crystal; space group; case; theory; remark; result; experiment
rutile SnO2; P42/mnm; interstitial As; HSE06 + a hydrogenic model with r²SCAN's band mass; "a lower state may be missing; the host's gap may be too narrow; the guest may have taken a host atom's site; this method missed its lab check"; "transition level above valence band (+3/+2) 2.64 eV; transition level below conduction band (+3/+2) 0.22 eV"; -
β-Si3N4; P63/m, hexagonal; C-P pair (CSi–PSi), lowest formation energy configuration for each q; hybrid DFT (HSE06); not checked against measurements; "transition level above valence band (0/-1) 3.79 eV; pressure coefficient of the transition level's height above the valence band (0/-1) 12 meV/GPa; pressure coefficient of the transition level's depth below the conduction band (0/-1) 2 meV/GPa"; -
Ge; -; substitutional Ga (GaGe); r²SCAN with HSE06 band edges + a hydrogenic model with r²SCAN's band mass; "an unsure finite-size correction; spin-orbit coupling matters here, and is left out; this method missed its lab check"; "transition level above valence band (0/-1) 0.01 eV; transition level below conduction band (0/-1) 0.75 eV"; "Ge (Fd-3m): defect level above the valence band = 10.8 meV, or 0.0108 eV (for Ga, acceptor, ground state); Ge (diamond, Fd-3m): defect level above the valence band = 0.0108 eV (for Ga, acceptor)"
monoclinic HfO2; P21/c; Se on O's site, on the O site with 3 Hf neighbours at a mean 2.08 Å, net spin 0 μB at charge +2 and 1 μB at charge +1; hybrid DFT (HSE06); "it has rearranged away from the named sites; one charge is never the lowest (negative U)"; "transition level above valence band (+2/+1) 2.56 eV; transition level below conduction band (+2/+1) 3.16 eV"; -
W-on-S substitutional defect in suspended monolayer 2H-WS2 subjected to 4% equibiaxial tension; -; -; r²SCAN+rVV10+SOC; such values missed their lab check; "transition level above valence band (+1/0) -0.09 eV; transition level below conduction band (+1/0) 1.08 eV; transition level relative to the vacuum level (+1/0) -5.76 eV; transition level above valence band (0/-1) 1.05 eV; transition level below conduction band (0/-1) -0.06 eV; transition level relative to the vacuum level (0/-1) -4.62 eV"; -
InGaZnO4; P2/m; N on O's site next to a vacancy of In, with its cations ordered, in its lowest form at each charge; DFT (r2SCAN); "depends on the cell's size; not checked against measurements"; "transition level above valence band (+2/+1) 1.24 eV; pressure coefficient of the transition level's height above the valence band (+2/+1) -48 meV/GPa; pressure coefficient of the transition level's depth below the conduction band (+2/+1) 68 meV/GPa"; -
Cu_Mo point defect in suspended monolayer 2H-MoSe2; -; -; hybrid DFT (HSE06); "the defect holds the carrier little better than the perfect sheet does; such values missed their lab check"; "transition level above valence band (-1/-2) 2.09 eV; transition level below conduction band (-1/-2) -0.11 eV; transition level relative to the vacuum level (-1/-2) -3.63 eV"; -
P_S point defect in suspended monolayer 2H-MoS2; -; -; rev-vdW-DF2; such values missed their lab check; "transition level above valence band (+1/0) -0.35 eV; transition level below conduction band (+1/0) 2.08 eV; transition level relative to the vacuum level (+1/0) -6.51 eV; transition level above valence band (0/-1) 0.53 eV; transition level below conduction band (0/-1) 1.19 eV; transition level relative to the vacuum level (0/-1) -5.63 eV"; -
yttrium aluminum garnet (Y3Al5O12); -; interstitial Mo (Mo_{i}); DD-RSH-CAM; "a lower state may be missing; less sure for a partly filled d or f shell; the host's gap may be too wide; this method missed its lab check"; "transition level above valence band (+2/+1) 6.08 eV; transition level below conduction band (+2/+1) 2.01 eV; transition level above valence band (+1/0) 6.72 eV; transition level below conduction band (+1/0) 1.37 eV"; -
zinc-blende InP; F-43m; Ti on In's site, in its lowest form at each charge; hybrid DFT (HSE06); -; "transition level above valence band (+1/0) 0.59 eV; pressure coefficient of the transition level's height above the valence band (+1/0) 7 meV/GPa; pressure coefficient of the transition level's depth below the conduction band (+1/0) 81 meV/GPa"; InP (F-43m): defect level below the conduction band = 0.63 eV (for Ti, donor, Ti4+/Ti3+, DLTS)
2H-WSe2; -; Cr-on-W substitution (CrW); hybrid DFT (HSE06); "less sure for a partly filled d or f shell; this method missed its lab check"; "transition level above valence band (0/-1) 0.96 eV; transition level below conduction band (0/-1) 0.55 eV"; -
ceria (CeO2); -; As-on-Ce substitution (AsCe); DD-RSH-CAM; "r2SCAN misplaces the host's 4f levels; this method missed its lab check"; "transition level above valence band (+1/0) 3.41 eV; transition level below conduction band (+1/0) 1.73 eV"; -
Sc_Mo point defect in suspended monolayer 2H-MoTe2; -; -; dielectric-dependent range-separated hybrid r²SCAN; such values missed their lab check; "transition level above valence band (0/-1) 0.95 eV; transition level below conduction band (0/-1) 0.95 eV; transition level relative to the vacuum level (0/-1) -4.45 eV; transition level above valence band (-1/-2) 1.62 eV; transition level below conduction band (-1/-2) 0.29 eV; transition level relative to the vacuum level (-1/-2) -3.78 eV"; -
GaN; -; interstitial H (H_{i}), N↑ − N↓ equivalent to 1 μB at q = 0 and 0 μB at q = -1; hybrid DFT (HSE06); one charge is never the lowest (negative U); "transition level above valence band (0/-1) 2.01 eV; transition level below conduction band (0/-1) 1.20 eV"; -
wurtzite CdSe; P63mc; Sb on Cd's site; r²SCAN+rVV10 with HSE06 band edges; "spin-orbit coupling matters here, and is left out; a charge may not be stable"; "transition level above valence band (+2/+1) 0.18 eV; transition level below conduction band (+2/+1) 1.41 eV"; -
galena (PbS); Fm-3m, cubic; interstitial Ta (Ta_{i}); r²SCAN+rVV10 with HSE06 band edges + a hydrogenic model with r²SCAN's band mass; "a lower state may be missing; spin-orbit coupling matters here, and is left out; less sure for a partly filled d or f shell; this method missed its lab check"; "transition level above valence band (+1/0) 0.80 eV; transition level below conduction band (+1/0) 0.00 eV"; -
cubic Y2O3; -; interstitial Pt (Pt_{i}); r²SCAN with HSE06 band edges; "a lower state may be missing; spin-orbit coupling matters here, and is left out; less sure for a partly filled d or f shell; the host's gap may be too narrow"; "transition level above valence band (+2/0) 2.38 eV; transition level below conduction band (+2/0) 3.28 eV; transition level above valence band (0/-2) 3.86 eV; transition level below conduction band (0/-2) 1.79 eV"; -
trigonal YOF; -; interstitial Ru (Ru_{i}); DD-RSH-CAM; "a lower state may be missing; less sure for a partly filled d or f shell; the host's gap may be too wide; this method missed its lab check"; "transition level above valence band (+3/+2) 3.14 eV; transition level below conduction band (+3/+2) 5.38 eV; transition level above valence band (+2/+1) 5.17 eV; transition level below conduction band (+2/+1) 3.36 eV; transition level above valence band (+1/0) 5.87 eV; transition level below conduction band (+1/0) 2.66 eV"; -
N on S's site in free-standing monolayer GaS; -; -; hybrid DFT (HSE06); such values missed their lab check; "transition level above valence band (+1/0) 0.53 eV; transition level below conduction band (+1/0) 2.70 eV; transition level relative to the vacuum level (+1/0) -6.24 eV; transition level above valence band (0/-1) 1.44 eV; transition level below conduction band (0/-1) 1.80 eV; transition level relative to the vacuum level (0/-1) -5.33 eV"; -
bixbyite In2O3; Ia-3; vacancy of O next to a vacancy of O, in its lowest form at each charge; hybrid DFT (HSE06); "the pair may not be bound; its two charges lie on unlike sites or axes; not checked against measurements"; transition level above valence band (+4/+2) 1.51 eV; -
MgO; -; interstitial Co (Co_{i}); DD-RSH-CAM; "a lower state may be missing; less sure for a partly filled d or f shell; a charge may not be stable; the host's gap may be too wide; this method missed its lab check"; "transition level above valence band (0/-1) 8.43 eV; transition level below conduction band (0/-1) 0.10 eV"; -
HfZrO4; P-1, triclinic; Cu-on-Zr substitution (CuZr), ordered phase of the alloy; G0W0 from r²SCAN + r²SCAN relaxation energies; "less sure for a partly filled d or f shell; the host's gap may be too narrow; not converged with the cell's size; not checked against measurements"; "transition level above valence band (+2/+1) 0.43 eV; transition level above valence band (-2/-3) 4.80 eV"; -
Al interstitial in carbon-doped oxide (SiCOH) with CH3:Si = 2:3; -; averaged over the lowest-energy site in each cell; DD-PBE0 on r²SCAN geometries; "not checked against measurements; the glass is a bond-switching model"; "transition level above valence band (+2/+1) 2.71 eV; transition level above valence band (+1/0) 7.08 eV"; -
N_O defect in a-In-Ga-Zn-O with a cation ratio of In:Ga:Zn = 2:1:2; -; at an O site with original Zn–O bonds of 1.93 and 1.93 Å and In–O bonds of 2.16 and 2.22 Å; hybrid DFT (HSE06); "a learned potential made the glass; not checked against measurements, and a related check on crystals missed; one site in one model"; transition level above valence band (+1/-1) 1.37 eV; -